## amorphous HfO₂ surface bearing 6.7 OH groups per nm², H2O adsorbed on a full inhibitor layer of butanoic acid (bound by nPrCOOH + OH* → C4H7O2* + H2O; 5.0 per nm²), lateral cell area: 1.19 nm²
HSE06-D3(BJ)//r²SCAN+rVV10 results
remark: r2SCAN+rVV10 missed its lab check on layers' densities and losses; one patch of a glass that a learned potential made
molecular adsorption energy (negative if bound): -0.76 eV

## (101)-oriented α-cristobalite SiO₂ with single ≡Si–OH groups at a surface concentration of 4.9 nm⁻², bis(ethylbenzene)molybdenum adsorbed, lateral cell area: 1.63 nm²
transition-state theory on r²SCAN+rVV10 results
remark: not checked against measurements
Arrhenius activation energy of molecular desorption (250 °C): 0.88 eV
log10 of the prefactor of molecular desorption in s⁻¹ (250 °C): 17.9
log10 of the rate constant of molecular desorption in s⁻¹ (150 °C): 7.4
log10 of the rate constant of molecular desorption in s⁻¹ (250 °C): 9.5
log10 of the rate constant of molecular desorption in s⁻¹ (350 °C): 10.8
log10 of the rate constant of molecular desorption in s⁻¹ (450 °C): 11.7

## TiN(111), with a full layer of O in the places of the next N, and H on one O in three, carrying the product of O-H* + Mo(MeCp)(CO)2(NO) → O-Mo(CO)2(NO)* + MeCpH, reaction Mo(CO)2(NO)* + H2 → Mo(CO)(NO)(H2)* + CO, in-plane cell area 0.93 nm², pressure of the gas 10 Pa
transition-state theory on r²SCAN+rVV10 results
remark: not checked against measurements; a higher saddle may lie on the way
Arrhenius activation energy of the reaction from the adsorbed state (250 °C): 1.53 eV
log10 of the prefactor of the reaction from the adsorbed state in s⁻¹ (250 °C): 10.7
log10 of the rate constant of the reaction from the adsorbed state in s⁻¹ (250 °C): -4.0
log10 of the reverse rate constant in s⁻¹ (250 °C): 6.6
log10 of the reaction probability per collision (250 °C): -16.8

## W(110) (clean surface), reaction Si(OH)(OtBu)3 → Si(OtBu)3* + OH* (Si(OH)(OtBu)3 = tris(tert-butoxy)(hydroxy)silane) at a full inhibitor layer of butanethiol (bound by BuSH → C4H9S* + ½ H2; 6.1 per nm²), lateral cell area: 1.48 nm²
optB88-vdW//r²SCAN+rVV10 results
remark: not checked against measurements; a surface atom is drawn up, over an unknown barrier; from a constrained structure, not a true saddle; its electronic state is in doubt
transition-state energy (relative to the separated reactants): 9.05 eV
activation barrier (from the adsorbed state): 9.93 eV
shift of the transition-state energy by the inhibitor (inhibited less uninhibited surface, each at its best site): 10.63 eV

## Cu(100) (clean surface), reaction [C6H6N]* + Ru(EtCp)2 → EtCp* + [C6H6N]Ru(EtCp) (Ru(EtCp)2 = bis(ethylcyclopentadienyl)ruthenium) at a full inhibitor layer of aniline (bound by aniline → C6H6N* + ½ H2; 3.9 per nm²), in-plane cell area 1.01 nm², pressure of the gas 10 Pa
transition-state theory on r²SCAN+rVV10 results
remark: not checked against measurements; a higher saddle may lie on the way; a surface atom is drawn up, over an unknown barrier; an inhibitor lifts off the surface, over an unknown barrier; crowded by its periodic images; from a constrained structure, not a true saddle; the true top may be higher; with estimated vibrations
log10 of the prefactor of the reaction from the adsorbed state in s⁻¹ (250 °C): 13.7
log10 of the rate constant of the reaction from the adsorbed state in s⁻¹ (250 °C): -27.7